Simulation summary

bare cubic TaN(100), distorted, reaction Hf(NMe2)4 → Hf(NMe2)3* + NMe2* (Hf(NMe2)4 = tetrakis(dimethylamido)hafnium) at a full inhibitor layer of 3-hexyne (bound by hexyne → C6H9* + ½ H2; 3.2 per nm²), less one molecule per cell,, surface cell area 1.54 nm² / rev-vdW-DF2//r2SCAN+rVV10 (remark: not checked against measurements; from a constrained structure, not a true saddle; its electronic state is in doubt; the ideal slab's distortion is peculiar to this cell) / transition-state energy referenced to the reactants at infinite separation 0.69 eV / reaction barrier from the adsorbed state 1.57 eV / shift of the transition-state energy by the inhibitor, inhibited less uninhibited surface, each at its best site 3.18 eV
Si(110) covered by a monolayer of hydrogen (one atom bound to each uppermost Si), reaction Si-H* + MoOCl4 → Si-MoOCl3* + HCl, surface cell area 1.25 nm² / optB88-vdW//r2SCAN+rVV10 (remark: r2SCAN+rVV10 missed its lab check on barriers; a lower path may exist; a spin crossing wasn't calculated; an electron probably moves on adsorption; its electronic state is in doubt) / reaction barrier from the adsorbed state 1.50 eV